DFT results

| Compound | Symmetry | Case | Theory | Remark | Result |
|---|---|---|---|---|---|
| bare (010) surface of α-MoO3 | - | ligand transfer O* + SOCl2 → O-SOCl* + Cl*, which hands Cl to a top Mo atom (originally bonded to 6 O), lateral cell area of 1.29 nm² | r²SCAN+rVV10 | the slab may be too thin | zero-point correction to the activation barrier from the adsorbed state 0.00 eV; ZPE(TS) − ZPE(separated reactants) 0.01 eV; ZPVE correction to the adsorption energy before reaction 0.01 eV; ZPE(product) − ZPE(separated reactants) 0.03 eV |
| hydrogenated silicon nitride glass (SiN:H, H atomic fraction 20%) represented by Si44N62H26 | - | reaction Si-H + H2O → Si-OH + H2 of one molecule with one Si-H bond, at one Si–H bond of length 1.48 Å chosen for an energetically low product, with nearest neighbours 1 H and 3 N for the attacked atom and 1 Si for the leaving atom | rev-vdW-DF2 on r²SCAN+rVV10 geometries | not checked against measurements; the glass is a bond-switching model | energy of the pre-reaction complex relative to the gas-phase molecule and the bare glass -0.65 eV |
| (111) face of bare gold | - | ordered monolayer of the phosphonic acid C12H27O3P (R-PO(OH)2 → RPO3* + H2, R = dodecyl) | rev-vdW-DF2 | not checked against measurements; without the herringbone reconstruction; a small difference, which magnifies errors | differential reaction energy per molecule from 3.43 to 3.92 molecules/nm² (negative = favorable) 0.1 eV; differential reaction energy per molecule from 3.92 to 4.58 molecules/nm² (negative = favorable) 0.6 eV |
| Ir(111) with a quarter monolayer of O adsorbed at fcc hollows in a (2×2) pattern | - | Br atom (bonded to Ir of the surface; one of 2 alike) of reacted Br2 (split into 2 × Br (on Ir)), adsorbed at an areal density of 0.98/nm² | r²SCAN ΔSCF on r²SCAN+rVV10 geometries | other products may be lower | Br 3d5/2 binding energy (referenced to the Fermi level, calibrated to one measured line) 67.30 eV |
| gas-phase dissociation Ta(NtBu)(NH2)2 → Ta(NH2)2 + NtBu | - | - | B2GP-PLYP-D3(BJ)//ωB97X-D3(BJ) | not checked against measurements | bond strength (BDE, 0 K) 6.27 eV |
| amorphous form of InGaZnO4 | - | O atom (bonded to 2 In, 1 Ga and 1 Zn; 2.92 Å from the defect) at an O vacancy holding one H (charge +1; as H on metal; the missing O was bonded to 3 In and 1 Ga; nearest metals In at 2.2 Å, Ga at 2.3 Å, In at 2.3 Å, In at 2.7 Å and Ga at 3.6 Å) | r²SCAN | such values missed their lab check; a learned potential made the glass | ¹⁷O NMR quadrupolar coupling parameter C_Q -3.48 MHz; η_Q 0.37 |
| the aqueous cleavage of the In-O bond of In(OH)2(H2O)-OZn(OH)(H2O)2 (a cluster model of an oxide of In, Ga, Zn or Sn, such as IGZO or ITO) by oxalic acid | - | 3 further explicit waters, etchant at 1 mol/L, a path on which the metal first binds the new group | LC-ωPBE-D3(BJ)/SMD//B3LYP-D4 | this method missed its lab check; the change with temperature is unreliable; the metal has fewer neighbors than in many solids, so may react far more easily than its film; the metal may hold too few waters; ωB97M-V's barriers on metals are below measured ones; forms with a further bridge, which can be much lower, were left out | per-bond log10 TST rate (rate in s⁻¹) for 1 M etchant at T = 80 °C 7.3 |
| CH3C(C)N/Co(0001) adsorption system | - | - | r²SCAN+rVV10//rev-vdW-DF2 | the same calculation in rev-vdW-DF2 missed its lab check | ΔE_form with CH4, NH3 and H2 gases as the energy reference 4.15 eV |
| Pca2₁ ZrO2 with 6.25% Sb on cation sites, compensated by vacancies on 1.56% of O sites | - | fully relaxed, single Zr30Sb2O63 SQS | r²SCAN+rVV10 | - | mean Born charge of antimony 4.45 e; mean Born charge of zirconium 5.39 e; mean Born charge of oxygen -2.71 e |
| the reaction C2H2* → CHC* + H* on Al-terminated Al3Ta(110) | - | - | harmonic transition-state theory on optB88-vdW//rev-vdW-DF2 | the same calculation in rev-vdW-DF2 missed its lab check on barriers | decadic logarithm of the forward rate coefficient in s⁻¹ at 200 °C 1.2; decadic logarithm of the forward rate coefficient in s⁻¹ at 300 °C 3.4; decadic logarithm of the forward rate coefficient in s⁻¹ at 400 °C 4.9; lg(k_rev/s⁻¹) at 300 °C, site-normalised, unit coverages 7.2; log10 of the probability of reaction per surface impingement from the gas at 300 °C 0.0 |
| the gas-phase dissociative ionization e⁻ + Zn(NEtMe) → Zn + NEtMe⁺ (rearranged) + 2 e⁻ | - | - | PBE0-D3(BJ)//ωB97X-D3(BJ) | not checked against measurements | thermochemical reaction threshold ΔE(0 K) 5.66 eV |
| amorphous In-Ga mixed oxide with a molar In-to-Ga ratio of 3:1 | - | O atom (bonded to 3 In and 1 Ga; 3.91 Å from the defect) at an O vacancy (charge +2; the missing O was bonded to 4 In; nearest metals In at 2.3 Å, In at 2.3 Å, In at 2.5 Å, In at 3.0 Å and In at 3.2 Å) | r²SCAN | such values missed their lab check; a learned potential made the glass; includes a lasting rearrangement of the glass | ¹⁷O NMR quadrupolar coupling parameter C_Q 2.39 MHz; η_Q 0.63 |
| organosilicate glass (SiCOH) with one methyl group to three Si (modelled as Si30C10O55H30) | - | one CH4 molecule, at one cell's lowest site, centred 2.38 Å from the nearest atom of the undisturbed glass, closest contact H to H 2.27 Å, at rest | r²SCAN+rVV10 | the glass is a bond-switching model | harmonic vibrational frequency of the guest's 7th highest mode with the glass atoms frozen 1320 cm⁻¹; harmonic vibrational frequency of the guest's 8th highest mode with the glass atoms frozen 1310 cm⁻¹; harmonic vibrational frequency of the guest's 9th highest mode with the glass atoms frozen 1300 cm⁻¹; harmonic vibrational frequency of the guest's 10th highest mode with the glass atoms frozen 220 cm⁻¹; harmonic vibrational frequency of the guest's 11th highest mode with the glass atoms frozen 150 cm⁻¹; harmonic vibrational frequency of the guest's 12th highest mode with the glass atoms frozen 130 cm⁻¹ |
| wurtzite-structure AlN with 33.3% of its cation sites occupied by Sc | - | (0001) film, equibiaxial strain 0%, one SQS realization (Al32Sc16N48), lowest unconstrained path found for polarization switching in 48 f.u. | HSE06 on r²SCAN+rVV10 geometries | - | calculated band gap E_g (at the transition state) 4.22 eV |
| alpha-quartz SiO2 | P3221 | Sb on Si's site, charge 0, spin 1/2, about C1 symmetry, nucleus: Si with 4 O at 1.61 to 1.62 Å, 3.34 Å from the atom with the most spin | r²SCAN on HSE06 geometries | the isotropic part lacks core polarization | isotropic HFCC of ²⁹Si -14.3 MHz; silicon-29 dipolar hyperfine coupling constant (A∥ − A_iso)/2 -0.96 MHz |
| amorphous Ga-Zn mixed oxide with a molar Ga-to-Zn ratio of 1:1 | - | Ga atom (neighbours O at 1.83, 1.86, 1.86 and 1.87 Å; nearest metal Zn at 2.90 Å; 2.58 Å from the defect) at interstitial H (charge 0; as H on metal; nearest metals Zn at 1.7 Å, Zn at 2.4 Å, Ga at 2.6 Å, Zn at 2.9 Å and Ga at 3.0 Å) | HSE06 on r²SCAN geometries | a learned potential made the glass; this method's Ga and In couplings were 30 to 70% too small in two measured radicals; the isotropic part lacks core polarization; this form is never the stable one in HSE06 | A_iso(⁶⁹Ga) -21.4 MHz; ⁶⁹Ga principal hyperfine coupling (smallest in magnitude) -20.9 MHz; intermediate-magnitude principal value of the ⁶⁹Ga hyperfine tensor -21.5 MHz; ⁶⁹Ga HFC tensor principal value of greatest magnitude -21.7 MHz |
| reaction Cu(hfac)2* → Cu(hfac)* + hfac* on Al-terminated θ-CuAl2(001) precovered with 3.8 CH3 per nm² | - | 1.83 nm² cell, hfac: hexafluoroacetylacetonate | harmonic transition-state theory on optB88-vdW//rev-vdW-DF2 | the same calculation in rev-vdW-DF2 missed its lab check on clean surfaces' barriers; the surface itself rearranges; it may split as it lands; the saddle has no imaginary mode on a rigid slab; the search may have missed a lower arrangement of the layer; may be too fast, as any rise to the separated fragments isn't counted | decadic logarithm of the forward rate coefficient in s⁻¹ at 200 °C 10.3; decadic logarithm of the forward rate coefficient in s⁻¹ at 300 °C 10.7; decadic logarithm of the forward rate coefficient in s⁻¹ at 400 °C 10.9 |
| Rh(111) slab with an adatom | - | reaction Rh* + 2 Hhfac(g) → Rh(hfac)2(g) + H2(g) at the added Rh atom (originally bonded to 3 Rh), lateral cell area of 1.55 nm² | rev-vdW-DF2//r²SCAN+rVV10 | not checked against measurements; its electronic state is in doubt; r2SCAN+rVV10's magnetism here may be an artefact | overall energy of reaction per atom etched 0.19 eV |
| SiCH3 adsorbed on RhSi(011) (MnP type, b < a < c setting) with Si termination | - | - | rev-vdW-DF2 | this method missed its lab check | ΔE_form with CH4, SiH4 and H2 gases as the energy reference -0.54 eV |
| trigonal Te | P3121 | Ge on Te's site, in the growth that favours it most, with chemical potentials relative to the elements of -0.13 eV for Ge and 0 eV for Te | r²SCAN+rVV10 with HSE06 band edges | an unsure finite-size correction; not checked against measurements | E_form at the VBM (q = -2) 1.38 eV; midgap formation energy 0.77 eV |
| cleavage of the Hf–HN(CH3)2 bond in adsorbed Hf(HN(CH3)2)(NH2), yielding Hf(NH2)* + HN(CH3)2*, on Hf/N-terminated HfN(100) | - | - | RPBE//rev-vdW-DF2 | the program warned about an electronic state; no saddle, as the path falls straight to the products | activation energy along the proposed path, from the adsorbed reactant 1.13 eV |
| Pca21-phase HfO2 doped with 12.5% Y and 6.25% Si (cation-site basis) and containing 3.12% compensating O vacancies (O-site basis) | - | zero external stress, one Hf26Y4Si2O62 SQS supercell, one domain, index 1 for the long axis and 3 for the polar axis, pointing along P relative to fluorite | LDA | not checked against measurements; functionals disagree widely | e33 piezoelectric coefficient -1.41 C m⁻² |
| a shorted capacitor of wurtzite GaN (0001) between C-ended TaC(111) electrodes | - | 8 cation planes thick, rock-salt TaC strained to fit the film, single domain | RPBE on r²SCAN+rVV10 geometries | not checked against measurements; an interface reacted | out-of-plane electric field in the film (negative when opposite to the polarization) 4.5 MV/cm |
| gas-phase reaction CH2CHCHCCCH2 → CH2CHCCCCH2 + H | - | - | a collision-limit estimate on r²SCAN-D4//PBE0-D3(BJ) with Lindemann falloff | not checked against measurements | lg(k_upper / s⁻¹) at 300 °C, 100 Pa of N2 -14.1 |